First-principles data

[r²SCAN] AuAgCuIn3 (C2/m): electronic density of states near the Fermi level (within about 0.4 eV) = 0.314 states/eV per atom
[r²SCAN] monoclinic Ge1 Ni1 V1 (P2_1/m, #11): minimum interatomic distance = 2.370 Å
[r2SCAN+rVV10] monoclinic ordered MoSe0.5S1.5 (Pm, #6), 2D sheet, 3L (remark: doubtful): ionization energy = 5.91 eV
[GGA-PBEsol] monoclinic Ag1 Au8 Pd2 (C2/m, #12), (100) surface, 14.0-Å-thick slab (remark: doubtful): electronic density of states near the Fermi level (within about 0.2 eV) = 0.360 states/eV per atom
[HSE] ScZrIn (P63/mmc), (10-10) surface, 17.3 Å film (remark: doubtful: it includes the strain energy of another functional's geometry): E_surf = 1.38 J m-2
[MACE-MPA-0 (machine-learned potential)] tetragonal Fe3 Pd1 Ti4 (P4/mmm, #123), substitutional Ru impurity at the Fe site (Ru(Fe)) (site 1 of 3), on 1 of 12 sublattice sites: ΔE_sub = -0.66 eV
[HSE] monoclinic Fe1 S6 Ta2 (C2/m, #12), 2D sheet, 1-layer: ionization energy = 6.01 eV
[GGA-PBEsol] TiW6 (R-3m), neutral Ti vacancy, 28-atom cell: electronic density of states near the Fermi level (within about 0.4 eV) = 0.564 states/eV per atom
[HSE] orthorhombic As1 Ga2 In1 Sb2 (Imm2, #44), (100) surface, 8.6-Å-thick slab: theoretical direct band gap = 1.466 eV
[GGA-PBEsol] tetragonal Hf1 N6 Nb2 Ti3 (P4/mmm, #123), substitutional Na impurity at the Hf site (Na(Hf)), on 1 of 4 sublattice sites: ΔE_sub = 2.36 eV
[rev-vdW-DF2] monoclinic Cu2 Ni6 Pb11 Sn1 (Pm, #6): theoretical band gap E_g = 0.00 eV
[r²SCAN] Hf3C2Sb (P63/mmc): electronic density of states near the Fermi level (within about 0.4 eV) = 0.320 states/eV per atom